monoclinic KLaGeSe4 [P21, No. 4], neutral K self-interstitial (K_i), 28 atoms per supercell, pure elements as reference by HSE06 (remark: doubtful: it includes the strain energy of another functional's geometry) => defect formation energy 0.16 eV
Pt5TlP [P4/mmm], neutral Tl-on-P antisite, 28-atom cell, from the pure elements by PET-OMat-S (machine-learned potential) => defect formation energy 3.41 eV
trigonal BaRuSbO6 [P312, No. 149], neutral O vacancy (V_O), 27 atoms per supercell, pure elements as reference by PBEsol => defect formation energy 3.15 eV
tetragonal SrCaAg [I4mm, No. 107], neutral Sr vacancy (V_Sr), 27 atoms per supercell, pure elements as reference by HSE06 (remark: doubtful: it includes the strain energy of another functional's geometry) => defect formation energy 0.94 eV
TaRu3B [Pm-3m], neutral Ta-on-Ru antisite, 35-atom cell, from the pure elements by r²SCAN+rVV10 => defect formation energy 1.61 eV
rhombohedral CdHgSTe [R3m, No. 160], neutral Te vacancy (V_Te) (next to 3 Cd and 1 Hg), 32 atoms per supercell, pure elements as reference by r2SCAN => defect formation energy 1.43 eV
HfPtCuIn [F-43m], neutral Hf vacancy, 32-atom cell, from the pure elements by r2SCAN (remark: doubtful) => defect formation energy 1.28 eV
tetragonal Ca2Au3Ga4Al [P-4m2, No. 115], neutral Ca vacancy (V_Ca), 30 atoms per supercell, pure elements as reference by PBEsol => defect formation energy 3.33 eV
hexagonal Ta2Mn3Ge [P63/mmc, No. 194], neutral Ta vacancy (V_Ta), 36 atoms per supercell, pure elements as reference by PBEsol => defect formation energy 3.96 eV
cubic MnRuNiAl [F-43m, No. 216], neutral Ni vacancy (V_Ni), 32 atoms per supercell, pure elements as reference by PBEsol => defect formation energy 1.97 eV
trigonal BaSrZn2SiSn [P3m1, No. 156], neutral Zn-on-Sn antisite defect (Zn_Sn), 24 atoms per supercell, pure elements as reference by PET-OMAD-S (machine-learned potential) => defect formation energy 1.21 eV
monoclinic Fe5Co3B8 [Pm, No. 6], neutral B vacancy (V_B) (site 6 of 8), 32 atoms per supercell, pure elements as reference by PBEsol => defect formation energy 1.51 eV
monoclinic In3AlAsSb3 [C2, No. 5], neutral Al-on-As antisite defect (Al_As), 48 atoms per supercell, pure elements as reference by MS0 (remark: doubtful: it includes the strain energy of another functional's geometry) => defect formation energy 1.97 eV
orthorhombic Au5Ag3In6Sn2 [Pmm2, No. 25], neutral Sn-on-In antisite defect (Sn_In) (site 1 of 4), 32 atoms per supercell, pure elements as reference by LDA (remark: doubtful: it includes the strain energy of another functional's geometry) => defect formation energy -0.03 eV
tetragonal Zr3RuFe2 [P4/mmm, No. 123], neutral Ru vacancy (V_Ru), 24 atoms per supercell, pure elements as reference by BEEF-vdW (remark: doubtful: it includes the strain energy of another functional's geometry) => defect formation energy 2.03 eV
monoclinic NbTi5C6 [P2/m, No. 10], neutral C vacancy (V_C) (site 1 of 4), 24 atoms per supercell, pure elements as reference by PBEsol => defect formation energy 0.99 eV
tetragonal Sr2Ag4In3Al [P-4m2, No. 115], neutral In-on-Ag antisite defect (In_Ag) (site 1 of 3), 30 atoms per supercell, pure elements as reference by HSE06 (remark: doubtful: it includes the strain energy of another functional's geometry) => defect formation energy -0.36 eV
rhombohedral PbCd5Se6 [R3, No. 146], neutral Se self-interstitial (Se_i), 24 atoms per supercell, pure elements as reference by r²SCAN+rVV10 => defect formation energy 0.89 eV
tetragonal Y2Pt3CuGa4 [P-4m2, No. 115], neutral Pt-on-Ga antisite defect (Pt_Ga) (site 3 of 3), 30 atoms per supercell, pure elements as reference by BEEF-vdW (remark: doubtful: it includes the strain energy of another functional's geometry) => defect formation energy 0.48 eV
tetragonal AgIn5S4Se4 [P-42m, No. 111], neutral S-on-Se antisite defect (S_Se), 28 atoms per supercell, pure elements as reference by LDA (remark: doubtful: it includes the strain energy of another functional's geometry) => defect formation energy -0.23 eV
rhombohedral Ta3W3Mo [R3m, No. 160], neutral Mo vacancy (V_Mo), 28 atoms per supercell, pure elements as reference by optB88-vdW (remark: doubtful: it includes the strain energy of another functional's geometry) => defect formation energy 4.48 eV
hexagonal YZrB4 [P6/mmm, No. 191], neutral Zr-on-Y antisite defect (Zr_Y), 24 atoms per supercell, pure elements as reference by r²SCAN+SOC => defect formation energy -1.07 eV
tetragonal AcZn2VN4 [I-42m, No. 121], neutral Zn-on-N antisite defect (Zn_N), 32 atoms per supercell, pure elements as reference by HSE06 (remark: doubtful: it includes the strain energy of another functional's geometry) => defect formation energy 4.34 eV
trigonal In4GaAlN6 [P3, No. 143], neutral N vacancy (V_N) (next to 1 Ga and 3 In), 36 atoms per supercell, pure elements as reference by r²SCAN+D3(BJ) (remark: doubtful: it includes the strain energy of another functional's geometry) => defect formation energy 2.12 eV
rhombohedral InAl7P2As6 [R3m, No. 160], neutral Al vacancy (V_Al) (site 1 of 7), 48 atoms per supercell, pure elements as reference by mBEEF (remark: doubtful: it includes the strain energy of another functional's geometry) => defect formation energy 4.96 eV
tetragonal MgRh2Ga4 [P42/mnm, No. 136], neutral Rh vacancy (V_Rh), 28 atoms per supercell, pure elements as reference by PET-OMat-S (machine-learned potential) => defect formation energy 2.14 eV
monoclinic barium carbonate, neutral O vacancy (V_O) (site 1 of 2), 40 atoms per supercell, pure elements as reference by HSE06 => defect formation energy 4.87 eV
orthorhombic Sr2CaMoN4 [Pmn21, No. 31], neutral Sr vacancy (V_Sr), 32 atoms per supercell, pure elements as reference by SevenNet-l3i5 (machine-learned potential) => defect formation energy 3.12 eV
tetragonal LaMnRuP2 [I-4m2, No. 119], neutral La vacancy (V_La), 25 atoms per supercell, pure elements as reference by r²SCAN+SOC (remark: doubtful: it includes the strain energy of another functional's geometry) => defect formation energy 4.10 eV
tetragonal TaNb14Mo [P4/mmm, No. 123], neutral Nb vacancy (V_Nb) (site 1 of 5), 32 atoms per supercell, pure elements as reference by SevenNet-l3i5 (machine-learned potential) => defect formation energy 2.89 eV
tetragonal ordered Zr2.5Ti0.5Zn2 [P4/mmm, No. 123], neutral Zn vacancy (V_Zn) (site 1 of 2), 40 atoms per supercell, pure elements as reference by PET-OMAD-S (machine-learned potential) (remark: doubtful: it relaxed to a cell whose proportions differ from the given one's by over 8%) => defect formation energy 1.81 eV
orthorhombic Hf3TaN4 [Pmm2, No. 25], neutral interstitial C atom (C_i), 32 atoms per supercell, pure elements as reference by HSE06 (remark: doubtful: it includes the strain energy of another functional's geometry) => defect formation energy 4.02 eV